Computed values

Crystal & Symmetry & Case & Method & Remark & Result \\
\hline
alpha-quartz SiO$_{2}$ & P3$_{2}$21 & C$_{i}$, ground-state configuration in each charge state & r2SCAN & the supercell may bias an open shell's anisotropy; not checked against measurements & lowest principal value of the elastic dipole (positive if it expands the crystal) (charge -1, Fermi level at the valence band top) -5.3 eV; middle principal value of the elastic dipole (positive if it expands the crystal) (charge -1, Fermi level at the valence band top) 3.3 eV; highest principal value of the elastic dipole (positive if it expands the crystal) (charge -1, Fermi level at the valence band top) 8.1 eV \\
CHCHCCH adsorbed on the (010) surface of NiSi with mixed Ni/Si termination (lattice parameters b < a < c) & - & - & rev-vdW-DF2 & - & net Bader charge on the adsorbate -2.07 e; work function change on adsorption (one adsorbate per 1.16 nm²) -0.43 eV; highest harmonic wavenumber of the adsorbate 3038 cm-1 \\
amorphous-phase TiO$_{2}$ & - & reaction Ti-O + HF → Ti-F + H-O of one molecule with one Ti-O bond, product structure, from one representative bond of length 1.92 Å between the attacked Ti (bound to 6 O) and the departing O (bound to 3 Ti, at 97° and 155° to the bond) & r2SCAN+rVV10 & a learned potential made the glass; the molecule splits at another bond first; the attacked bond doesn't fully break & Bader charge of the attacked Ti 2.36 e; Bader charge of the leaving O -1.26 e; Bader charge of the molecule's F -0.70 e; Bader charge of the transferred H 0.64 e \\
InGaZnO$_{4}$ in a low-density amorphous state at 5.53 g/cm³ & - & O atom (bonded to 2 Ga and 1 Zn; 3.43 Å from the defect) at an O vacancy holding one H (charge +1; as H on metal; the missing O was bonded to 2 In and 1 Ga; nearest metals In at 2.0 Å, In at 2.2 Å, Ga at 2.9 Å, Ga at 3.1 Å and Zn at 3.2 Å) & HSE06 on r2SCAN geometries & such values missed their lab check; a learned potential made the glass & quadrupole coupling C_Q of ¹⁷O -5.36 MHz \\
Mo(110), with half a layer of O in threefold hollows (2×1) & - & reacted HBr (split into Br (on Mo) and H (on Mo)), coverage 0.89 per nm² & r2SCAN on r2SCAN+rVV10 geometries & other products may be lower & work function with the adsorbate 5.14 eV \\
gaseous GePhCl3⁺ & - & doublet, cation of: trichloro(phenyl)germane & ωB97X-D3(BJ) & - & Hirshfeld charge on the Ge atom 0.43 e; Hirshfeld charge on the phenyl ligand 0.79 e; Hirshfeld charge on each Cl atom -0.08 e; Hirshfeld spin population on the Ge atom 0.00; Hirshfeld spin population on the phenyl ligand 0.99; Hirshfeld spin population on each Cl atom 0.00 \\
Pca2_1 HfO$_{2}$ (011) slab in vacuum (8 cation layers) & - & polar axis ∥ c, double-sided H$_{2}$O adsorption at 2 per 37 Å² per face & r2SCAN+rVV10 & not checked against measurements & mean bond length of H2O bound to 1 cation (at the polarization's positive face) 2.27 Å; mean Bader charge of H2O bound to 1 cation (at the polarization's positive face) 0.01 e \\
F_i in a-Ga-Zn-O (Ga:Zn = 1:5) & - & fluoride site at q = -1, F–Zn bond lengths 1.95, 2.02 and 2.21 Å, E$_{F}$ at the CBM, referenced to ½F$_{2}$ & HSE06 (relaxed in HSE06) & a learned potential made the glass; not checked against measurements; one site in one model & formation energy (charge -1) -3.88 eV \\
Cu_W substitutional defect in amorphous W$_{4}$N & - & mean value over the sites sampled & r2SCAN & not checked against measurements; a learned potential made the glass & substitution energy (against bulk Cu and bulk W) 0.59 eV \\
otherwise Cl-terminated Ge(001)-(2×1) & - & reaction SiH2Cl2(g) → SiHCl2* + H* (dissociative adsorption) at the two atoms of one dimer (bare Ge and bare Ge), in-plane supercell area 2.56 nm² & RPBE//r2SCAN+rVV10 & not checked against measurements & adsorption energy before reaction (negative if bound) 0.05 eV; reaction energy (from the separated reactants to the product) -0.48 eV \\
H$_{2}$ on C$_{2}$H$_{5}$-precovered Ru(0001) (5.9 C$_{2}$H$_{5}$/nm²) & - & slab cell with a surface area of 1.02 nm² & r2SCAN+rVV10//rev-vdW-DF2 & a rough estimate, and no saddle & energy to press the molecule through the layer, relative to the gas 0.24 eV \\
gaseous WO(OH)2Cl2 & - & - & ωB97X-D3(BJ) & - & dipole moment 2.54 D \\
an adatom of Hf on free-standing monolayer 2H-MoS2 & - & - & HSE06 & the same atoms are lower as another defect; the spin is unsure; such sites, shapes and spins missed their lab check & net spin moment (charge +1) 3 μB \\
gaseous ZnFCl & - & name: chlorofluorozinc & ωB97M-V//ωB97X-D3(BJ) & - & vertical ionization energy 12.16 eV \\
Br substituting for Se in free-standing monolayer 2H-MoSe$_{2}$ & - & - & r2SCAN+rVV10 & not checked against measurements & formation energy when neutral (from solid Br and solid Se) 1.39 eV \\
gas-phase ion-pair formation e⁻ + HfCpH2 → HfCpH⁺ + H⁻ + e⁻ & - & - & PBE0-D3(BJ)//ωB97X-D3(BJ) & not checked against measurements & thermochemical threshold energy at 0 K 8.57 eV \\